DFT results

| Crystal | Theory | Density of states within about 0.2 eV of the Fermi level [states/eV per atom] | Mean Fermi velocity [10⁵ m/s] |
|---|---|---|---|
| CrB-type ZrNi | PBE | 0.712 | 3.039 |